DFT (r2SCAN) gives Ca2Rh12Si7 (P-3, no. 147) a states at the Fermi level of 0.42 per eV per atom.
DFT (r2SCAN) predicts that Co3Rh2Pt2 (C2/m, no. 12) has a states at the Fermi level of 0.94 per eV per atom.
DFT (r2SCAN) gives CaLaAu3 (Cmcm) a states at the Fermi level of 0.66 per eV per atom.
DFT (r2SCAN) predicts that Sr6Ag5In (Immm, no. 71) has a states at the Fermi level of 0.74 per eV per atom.